HSE06 ΔSCF on r2SCAN geometries gives the O atom (of those within 4 Å) whose 1s level changes most at an O vacancy holding one H (charge -1; with two electrons trapped on metals) in amorphous In-Ga-O with In:Ga = 2:1 (remark: not checked against measurements; a learned potential made the glass; without the cell's charged background, about 0.2 eV higher per unit of positive charge; most sites may ionize in a larger cell; some sites aren't minima in HSE06; some sites include a lasting rearrangement of the glass; most sites are probably less stable than at charge +1) a core-level O 1s binding-energy shift (relative to its element's mean in the defect-free film, mean over the 5 sites where it's bonded to 1 In and 2 Ga) of 0.02 eV. r²SCAN predicts that a Zn atom (bonded to 4 O; 3.76 Å from the defect) at interstitial H (charge -1; as H on metal; nearest metals Zn at 1.6 Å, Ga at 1.8 Å, In at 2.8 Å, In at 3.1 Å and In at 3.3 Å) in In-Ga-Zn oxide (amorphous, 2:1:2 metal atomic ratio) (remark: such values missed their lab check; a learned potential made the glass; usually not the lowest form at this charge) has a quadrupole coupling C_Q of ⁶⁷Zn of 22.6 MHz and a field-gradient asymmetry η of 0.55. GGA-PBEsol predicts that perovskite CaTiO3 with 2 Nd for Ca and 2 Al for Ti in 8 formula units (one quasi-random cell, stress-free, space group Pm, pseudocubic axes a ≤ b ≤ c) (remark: not checked against measurements; the perovskite cell's tilts and polarity may come from its cation order; includes local shifts around the defects) has a mean polar displacement of Ti along a of 0.000 Å, a mean polar displacement of Ti along b of 0.019 Å and a mean polar displacement of Ti along c of 0.012 Å. HSE06 predicts that Sc on Si's site in 3C-SiC (F-43m) (in its lowest form at each charge) (remark: the spin is unsure; not checked against measurements) has a transition level above the valence band top at a hydrostatic volume change of -1.5% (+1/0) of 0.055 eV, a transition level above the valence band top at a hydrostatic volume change of +1.5% (+1/0) of 0.044 eV and a transition level above the valence band top at +1% strain under uniaxial stress along [110] in the most favourable orientation (+1/0) of 0.012 eV.